Within r²SCAN, CuMgO2 (Cmme) (at 600 kelvin) is found to have an a-axis lattice thermal conductivity of 8.8 W m⁻¹ K⁻¹, a lattice thermal conductivity along the b axis of 8.9 W m⁻¹ K⁻¹ and a κ$_{L}$ along c of 7.9 W m⁻¹ K⁻¹.